Task: estimate the r²SCAN result for Cd substituting for Al in Ta2AlC MAX phase (P63/mmc) (1 in 8).
Answer: ΔE_sub 1.09 eV

Q: What does HSE06 give for Pt replacing vanadium in gurimite (Ba3O8V2) (1 in 4)?
A: The unit cell dimension a is 5.854 Å, the c-axis lattice parameter is 21.31 Å, the average nearest-neighbor distance at the 4-coordinate dopant site is 1.892 Å and the relative variation of the volume per atom is 0.535 %.

Task: estimate the r²SCAN result for a neutral Cu vacancy (10-fold site) in Ca2LaCu4Ga2 (C2/m) (27-atom cell).
Answer: average displacement of first-nearest-neighbor atoms away from the defect site -0.029 Å and max. displacement of host atoms 0.289 Å

Q: What does r²SCAN give for Co replacing Rh in AuPt9Rh2 (P4/mmm) (1 in 4)?
A: The ΔE_sub is -0.50 eV.

Q: What does PBEsol give for Mg3Pb4Se7 (C2/m)?
A: The bulk modulus is 53 GPa.

Task: estimate the r²SCAN result for Al3Co2Cu (P4/mmm).
Answer: minimum optical phonon frequency ω_min at the Γ point (imaginary modes negative) 140.4 1/cm

Q: What does HSE06 give for Cu2SnSr (P6_3/mmc)?
A: The calculated Eg is 0.00 eV.

Q: What does PBEsol give for a neutral In vacancy in Au6In2Sn (C2/m) (27-atom cell, from the pure elements) (remark: doubtful)?
A: The defect formation energy is 1.04 eV.

Task: estimate the LDA result for neutral interstitial Br in Br2CsFSn (P-1) (30-atom cell, from the pure elements) (remark: doubtful: it includes the strain energy of another functional's geometry).
Answer: defect formation energy 0.09 eV

Q: What does r²SCAN give for Si replacing In in C2InSnY4 (P-6m2) (1 in 4) (remark: doubtful)?
A: The ΔE_sub is 0.20 eV.

Task: estimate the MACE-MPA-0+D3(BJ) (machine-learned potential) result for a 2D slab of Al2Mg2Se3Te2 (P-3m1) (1 layer).
Answer: formation energy -0.87 eV atom⁻¹

Q: What does vdW-DF-cx give for the neutral Cu vacancy in CuO5Ti2 (C2/c) (32-atom cell)?
A: The calculated widest band gap in the vicinity of the Fermi level is 1.301 eV and the calculated E_gap (HOMO-LUMO) is 0.021 eV.